compound & symmetry & theory & range-separation parameter of the model dielectric function [Å⁻¹] \\
\hline
Cd$_{3}$HgS$_{4}$ & P$\bar{4}$3m & a fit to the RPA's screening (on r2SCAN's bands) & 1.22 \\
SnHg$_{2}$Se$_{4}$ & I$\bar{4}$ & a fit to the RPA's screening (on r2SCAN's bands) & 1.18 \\
AgAsO$_{2}$ & C2 & a fit to the RPA's screening (on r2SCAN's bands) & 1.32 \\
BiAlCdTe & R3m & a fit to the RPA's screening (on r2SCAN's bands) & 1.11 \\
SnAl$_{2}$Ga$_{3}$Nd$_{3}$O$_{14}$ & P321 & a fit to the RPA's screening (on r2SCAN's bands) & 1.39 \\
Mg5(AsO4)3F & P63/m & a fit to the RPA's screening (on r2SCAN's bands) & 1.41 \\
C$_{5}$N$_{6}$ & P3$_{2}$21 & a fit to the RPA's screening (on r2SCAN's bands) & 1.27 \\
BaSiTeO$_{6}$ & P312 & a fit to the RPA's screening (on r2SCAN's bands) & 1.41 \\
Zr3SnO8 & P-43m & a fit to the RPA's screening (on r2SCAN's bands) & 1.49 \\
GaCdPS & Pca2$_{1}$ & a fit to the RPA's screening (on r2SCAN's bands) & 1.23 \\
Sc$_{2}$ZnO$_{4}$ spinel & - & a fit to the RPA's screening (on r2SCAN's bands) & 1.43 \\
defect chalcopyrite Ga$_{2}$CdTe$_{4}$ & - & a fit to the RPA's screening (on r2SCAN's bands) & 1.15 \\